{"formula": "OH-functionalized amorphous SiO2 (4.1 groups/nm²)", "case": "reaction (O)2AlCl* + H2O → (O)2Al(OH)* + HCl (co-reactant's ligand exchange; following O-H* + AlCl3 → O-AlCl2* + HCl and then O-H* + O-AlCl2* → (O)2AlCl* + HCl; the grafted Al is bonded to two O and one OH of the surface), periodic cell with a 1.45 nm² cross section", "xc": "r2SCAN+rVV10", "remark": "one patch of a glass that a learned potential made", "length of the newly formed Al–O bond in the product [angstrom]": 1.69, "length of the newly formed H–O bond in the product [angstrom]": 0.97}